crystal & space group & case & method & result & measured \\
\hline
ordered CdSe$_{0.25}$Te$_{0.75}$ & #25 & -4.5% biaxial strain in the (100) plane & r2SCAN meta-GGA & electron effective mass 0.10 m_e & - \\
ScYO$_{3}$ & #156 & - & SevenNet-0 (machine-learned potential) & volume 13 Å³/atom & - \\
ZnSiN$_{2}$ & #160 & - & r2SCAN meta-GGA & hole mass (harmonic mean over directions) 0.648 m_e & - \\
TiS$_{2}$ & #186 & - & PBE+D3(BJ) & bulk modulus 43 GPa & TiS2 (P-3m1): bulk modulus = 45.9 GPa \\